Calculated properties

Formula, Space group, Case, Method, Remark, Result
β-Si3N4, "P6_3/m, hexagonal", "Br_N, at the 2c position, 3 × Si at ⟨d⟩ = 1.73 Å", DFT-r2SCAN, -, number of unpaired electrons in the +2 charge state 0.0; number of unpaired electrons in the +1 charge state 1; number of unpaired electrons in the 0 charge state 0.0; μ_Br in the PAW sphere at defect charge state q = +1 0.00 μ_B
3C-SiC, -, Au_C, DFT-r2SCAN, -, number of unpaired electrons in the +3 charge state 0.0; number of unpaired electrons in the +2 charge state 1; number of unpaired electrons in the +1 charge state 0.0; number of unpaired electrons in the 0 charge state 1; μ_Au in the PAW sphere at defect charge state q = +2 0.11 μ_B
zinc-blende CdS, F-43m, Ge on Cd's site, DFT-r2SCAN, -, number of unpaired electrons in the +2 charge state 0.0; number of unpaired electrons in the +1 charge state 1; number of unpaired electrons in the 0 charge state 0.0
h-BN, -, P_B, r²SCAN+rVV10, -, number of unpaired electrons in the +2 charge state 0.0; number of unpaired electrons in the +1 charge state 1; number of unpaired electrons in the 0 charge state 0.0; μ_P in the PAW sphere at defect charge state q = +1 0.26 μ_B
zinc blende AlP, -, Si_i, DFT-r2SCAN, the spin is unsure; a lower state may be missing, number of unpaired electrons in the +3 charge state 1; number of unpaired electrons in the +2 charge state 0.0; number of unpaired electrons in the +1 charge state 1; number of unpaired electrons in the 0 charge state 0.0
ZnSe, -, P_Se, DFT-r2SCAN, -, number of unpaired electrons in the 0 charge state 1; number of unpaired electrons in the -1 charge state 0.0
ferroelectric TaLiO3, -, Mo_i, DFT-r2SCAN, the spin is unsure; a lower state may be missing, number of unpaired electrons in the 0 charge state 0.0
HfSiO4, "I4_1/amd, tetragonal", Zr_Hf, DFT-r2SCAN, -, number of unpaired electrons in the 0 charge state 0.0; number of unpaired electrons in the -1 charge state 1; μ_Zr in the PAW sphere at defect charge state q = -1 0.65 μ_B
diamond cubic Si, Fd-3m, Cl on Si's site, DFT-r2SCAN, -, number of unpaired electrons in the +2 charge state 1; number of unpaired electrons in the +1 charge state 0.0; number of unpaired electrons in the 0 charge state 1; μ_Cl in the PAW sphere at defect charge state q = +2 0.05 μ_B; μ_Cl in the PAW sphere at defect charge state q = 0 0.07 μ_B
In4AsP3, "P-43m, cubic", "Ge_P, ordered alloy", r²SCAN+rVV10, -, number of unpaired electrons in the 0 charge state 1; number of unpaired electrons in the -1 charge state 0.0; μ_Ge in the PAW sphere at defect charge state q = 0 0.18 μ_B
Ta3N5, "Cmcm, orthorhombic", "Cu_Ta, occupying 8f with 6 N neighbours at an average 2.09 Å", DFT-r2SCAN, the spin is unsure, number of unpaired electrons in the +2 charge state 0.0; number of unpaired electrons in the +1 charge state 1; number of unpaired electrons in the -3 charge state 1; number of unpaired electrons in the -4 charge state 0.0; μ_Cu in the PAW sphere at defect charge state q = +1 0.41 μ_B; μ_Cu in the PAW sphere at defect charge state q = -3 0.49 μ_B
2H-MoTe2, P63/mmc, interstitial B, r²SCAN+rVV10, the spin is unsure; a lower state may be missing, number of unpaired electrons in the +1 charge state 0.0; number of unpaired electrons in the 0 charge state 1; number of unpaired electrons in the -1 charge state 0.0; μ_B in the PAW sphere at defect charge state q = 0 0.03 μ_B
diamond (C), -, Ti_C, DFT-r2SCAN, -, number of unpaired electrons in the +1 charge state 1; number of unpaired electrons in the 0 charge state 0.0; number of unpaired electrons in the -1 charge state 1; μ_Ti in the PAW sphere at defect charge state q = +1 0.30 μ_B; μ_Ti in the PAW sphere at defect charge state q = -1 0.74 μ_B
GaN, -, Ni_Ga, DFT-r2SCAN, -, number of unpaired electrons in the 0 charge state 3; number of unpaired electrons in the -1 charge state 2; μ_Ni in the PAW sphere at defect charge state q = 0 1.77 μ_B; μ_Ni in the PAW sphere at defect charge state q = -1 1.56 μ_B
ferroelectric NbLiO3, -, Mo_Li, DFT-r2SCAN, the spin is unsure, number of unpaired electrons in the +5 charge state 0.0; number of unpaired electrons in the +4 charge state 1; number of unpaired electrons in the +3 charge state 2; number of unpaired electrons in the +2 charge state 3; number of unpaired electrons in the +1 charge state 2; number of unpaired electrons in the -1 charge state 0.0
ZrHfO4, "P-1, triclinic", "La_Zr, ordered alloy", DFT-r2SCAN, -, number of unpaired electrons in the +1 charge state 0.0; number of unpaired electrons in the 0 charge state 1; number of unpaired electrons in the -1 charge state 0.0
α-GeTe, -, As_Ge, r²SCAN+rVV10, -, number of unpaired electrons in the +1 charge state 0.0; number of unpaired electrons in the 0 charge state 1; μ_As in the PAW sphere at defect charge state q = 0 0.21 μ_B
zinc blende GeSi, -, C_i, DFT-r2SCAN, the spin is unsure; a lower state may be missing, number of unpaired electrons in the +1 charge state 1; number of unpaired electrons in the 0 charge state 0.0; number of unpaired electrons in the -1 charge state 1; μ_C in the PAW sphere at defect charge state q = +1 0.35 μ_B; μ_C in the PAW sphere at defect charge state q = -1 0.03 μ_B
α-Al2O3, R-3c, B on O's site, DFT-r2SCAN, -, number of unpaired electrons in the +5 charge state 0.0; number of unpaired electrons in the +3 charge state 0.0; number of unpaired electrons in the +2 charge state 1; number of unpaired electrons in the +1 charge state 0.0; number of unpaired electrons in the 0 charge state 1; number of unpaired electrons in the -1 charge state 0.0
wurtzite ZnO, P63mc, interstitial Pd, DFT-r2SCAN, the spin is unsure; a lower state may be missing, number of unpaired electrons in the +3 charge state 1; number of unpaired electrons in the +1 charge state 1; number of unpaired electrons in the 0 charge state 0.0; μ_Pd in the PAW sphere at defect charge state q = +3 0.54 μ_B; μ_Pd in the PAW sphere at defect charge state q = +1 0.57 μ_B
alpha-quartz SiO2, -, Cr_i, DFT-r2SCAN, a lower state may be missing, number of unpaired electrons in the +3 charge state 3; number of unpaired electrons in the +2 charge state 4; number of unpaired electrons in the +1 charge state 5; number of unpaired electrons in the 0 charge state 4; number of unpaired electrons in the -2 charge state 4; μ_Cr in the PAW sphere at defect charge state q = +3 2.68 μ_B
MgO, -, Fe_Mg, DFT-r2SCAN, -, number of unpaired electrons in the +3 charge state 3; number of unpaired electrons in the +1 charge state 5; number of unpaired electrons in the 0 charge state 4; number of unpaired electrons in the -1 charge state 3; μ_Fe in the PAW sphere at defect charge state q = +3 2.66 μ_B; μ_Fe in the PAW sphere at defect charge state q = +1 4.10 μ_B
B20 RuSi, -, Sb_Si, DFT-r2SCAN, -, number of unpaired electrons in the +1 charge state 0.0; number of unpaired electrons in the 0 charge state 1; μ_Sb in the PAW sphere at defect charge state q = 0 0.00 μ_B
zircon (ZrSiO4), -, W_i, DFT-r2SCAN, the spin is unsure; a lower state may be missing, number of unpaired electrons in the -2 charge state 0.0; number of unpaired electrons in the -4 charge state 0.0; μ_W in the PAW sphere at defect charge state q = +5 0.76 μ_B; μ_W in the PAW sphere at defect charge state q = +2 1.60 μ_B; μ_W in the PAW sphere at defect charge state q = +1 0.90 μ_B; μ_W in the PAW sphere at defect charge state q = -1 0.82 μ_B
AlSb, -, La_Al, r²SCAN+rVV10, -, number of unpaired electrons in the +1 charge state 1; number of unpaired electrons in the 0 charge state 0.0; μ_La in the PAW sphere at defect charge state q = +1 0.09 μ_B
2H-MoS2, "P6_3/mmc, hexagonal", Pb_Mo, r²SCAN+rVV10, the spin is unsure, number of unpaired electrons in the -1 charge state 1; number of unpaired electrons in the -2 charge state 0.0; μ_Pb in the PAW sphere at defect charge state q = -1 0.02 μ_B
AlN, -, Be_Al, DFT-r2SCAN, -, number of unpaired electrons in the 0 charge state 1; number of unpaired electrons in the -1 charge state 0.0
baddeleyite-type HfO2, -, Li_Hf, DFT-r2SCAN, -, number of unpaired electrons in the -1 charge state 0.0; number of unpaired electrons in the -2 charge state 1; number of unpaired electrons in the -3 charge state 0.0
β-Ga2O3, "C2/m, monoclinic", "P_O, 4i Wyckoff site, 3 Ga neighbours, mean distance 1.87 Å", DFT-r2SCAN, -, number of unpaired electrons in the +5 charge state 0.0; number of unpaired electrons in the +1 charge state 0.0; number of unpaired electrons in the 0 charge state 1; number of unpaired electrons in the -1 charge state 0.0
Si2ON2, Cmc21, Na on Si's site, DFT-r2SCAN, -, number of unpaired electrons in the -2 charge state 1; number of unpaired electrons in the -3 charge state 0.0
cubic BAs, "F-43m, cubic", C_B, DFT-r2SCAN, -, number of unpaired electrons in the +1 charge state 0.0; number of unpaired electrons in the 0 charge state 1; μ_C in the PAW sphere at defect charge state q = 0 0.14 μ_B
GaSb, -, Si_i, r²SCAN+rVV10, the spin is unsure; a lower state may be missing, number of unpaired electrons in the +2 charge state 0.0; number of unpaired electrons in the +1 charge state 1; number of unpaired electrons in the 0 charge state 0.0; number of unpaired electrons in the -1 charge state 1; μ_Si in the PAW sphere at defect charge state q = +1 0.16 μ_B; μ_Si in the PAW sphere at defect charge state q = -1 0.08 μ_B